Computed values

compound  symmetry  system  method  remark  E_surf [J m-2]
tetragonal Zr₄CoGa (101) surface  P4/mcc, no. 124  8.3 Å thick film  PBEsol  -  1.9
tetragonal Sr₂IrN₂ (001) surface  I4/mmm, no. 139  12.4 Å thick film  PBEsol  -  0.7
orthorhombic FeNi₂ (001) surface  Cmcm, no. 63  3.5 Å thick film  r2SCAN  -  2.5
Rh2AsSb  P21/c  (001) surface, 8.7 Å film  HSE06  doubtful: it includes the strain energy of another functional's geometry  1.6